Computed values

Within TPSS, a Rh dopant on an Ir site (13-fold site) in Ir₃Si (space group I4/mcm) (16.7% Rh doping) is found to have a DOS within ~0.4 eV of EF of 0.647 states/eV per atom. A Ge dopant on a C site (site 3 of 3) in C₃NTa₆ (space group R3) (1 in every 12 substituted) was studied in DFT-PBEsol, where its DOS within ~0.4 eV of EF equals 0.383 states/eV per atom. LaO₆OsRb₂ (space group Fm3̄m) was studied in DFT-PBEsol, where its DOS within ~0.4 eV of EF equals 0.437 states/eV per atom. Within r2SCAN+rVV10, As₃Ni₄SnSr₂ (space group P4̄m2) is found to have a DOS within ~0.4 eV of EF of 0.600 states/eV per atom. Within DFT-PBEsol, MoRu₅Ta₂W₂ (space group P2/m) is found to have a DOS within ~0.4 eV of EF of 0.644 states/eV per atom. A neutral V vacancy in Zr2V3Al (space group R-3m) (24-atom cell) was studied in LAK, where its DOS within ~0.4 eV of EF equals 1.237 states/eV per atom. A Zr dopant on a W site (site 1 of 2) in CoRu₅W₂ (space group Amm2) (1 in every 8 substituted) was studied in DFT (LDA), where its DOS within ~0.4 eV of EF equals 1.030 states/eV per atom. ZrIr2Co (space group C2/m) was studied in optB88-vdW+SOC, where its DOS within ~0.4 eV of EF equals 0.997 states/eV per atom. Within DFT-HSE06, a Zn dopant on a Si site in Mn5Si3-type Si₃Zr₅ (space group P6₃/mcm) (1 in every 12 substituted) is found to have a DOS within ~0.4 eV of EF of 0.378 states/eV per atom. Within DFT-r2SCAN, a P dopant on a C site (next to 3 Hf, 2 Nb and 1 Ta) in C₆Hf₃NbTa₂ (space group P1̄) (1 in every 12 substituted) is found to have a DOS within ~0.4 eV of EF of 0.286 states/eV per atom. Within DFT-r2SCAN, cobalt monosilicide (space group P2₁/c) is found to have a DOS within ~0.4 eV of EF of 0.207 states/eV per atom. Within r2SCAN+SOC, a neutral Al vacancy in Hf2TaAlC3 (space group R3m) (28-atom cell) is found to have a DOS within ~0.4 eV of EF of 0.308 states/eV per atom. Within r2SCAN+D3(BJ)-ATM, a Sb dopant on a Ta site in S₃SeTaW (space group Cm) (16.7% Sb doping) is found to have a DOS within ~0.4 eV of EF of 0.292 states/eV per atom. A Ga dopant on an Al site (9-fold site) in Al₃Pd (space group Pnma) (1 in every 24 substituted) was studied in DFT-r2SCAN, where its DOS within ~0.4 eV of EF equals 0.246 states/eV per atom. In₆S₂Se₃ (space group C2/m) was studied in HSE12s, where its DOS within ~0.4 eV of EF equals 0.180 states/eV per atom. Within N12-SX, a Sb dopant on a Si site (next to 6 Si) in ordered Ge₀.₁₂₅Si₀.₈₇₅ (space group R3̄m) (1 in every 28 substituted) is found to have a DOS within ~0.4 eV of EF of 0.367 states/eV per atom. A Pb dopant on a Ba site in Ba₂MnO₄ (space group I4/mmm) (1 in every 10 substituted) was studied in DFT-PBEsol (remark: not the ground state), where its DOS within ~0.4 eV of EF equals 0.241 states/eV per atom, its spin polarization near the Fermi level equals 92.49 %, its total spin magnetic moment of the cell equals 15 μB and its largest on-site spin moment equals 2.478 μB. A neutral Si vacancy in ScCu2Si (space group Cmcm) (32-atom cell) was studied in DFT-HSE06, where its DOS within ~0.4 eV of EF equals 0.334 states/eV per atom. A neutral Rh vacancy defect (site 3 of 4) in Rh₉Ti₂Zn (space group P4/mmm) (48-atom supercell) was studied in DFT-r2SCAN, where its DOS within ~0.4 eV of EF equals 0.869 states/eV per atom. A Cu dopant on a Mn site in AlCo₂Mn (space group Fm3̄m) (1 in every 8 substituted) was studied in DFT (LDA), where its DOS within ~0.4 eV of EF equals 0.833 states/eV per atom, its spin polarization near the Fermi level equals 46.89 %, its total spin magnetic moment of the cell equals 29 μB and its largest on-site spin moment equals 2.577 μB. Within DFT-r2SCAN, Ni2As (space group Fm-3m) is found to have a DOS within ~0.4 eV of EF of 0.794 states/eV per atom. In substituting for Zn in BaSr2Zn (space group C2/m) (1 in 8) was studied in HSEsol, where its DOS within ~0.4 eV of EF equals 0.824 states/eV per atom. CaYAgCu (space group F-43m) was studied in r2SCAN+rVV10+SOC, where its DOS within ~0.4 eV of EF equals 0.661 states/eV per atom. A Pd dopant on a Ni site in Ni₃S₃Zr (space group R3̄) (1 in every 12 substituted) was studied in vdW-DF, where its DOS within ~0.4 eV of EF equals 0.742 states/eV per atom, its spin polarization near the Fermi level equals -10.12 %, its total spin magnetic moment of the cell equals 3.423 μB and its largest on-site spin moment equals 0.278 μB.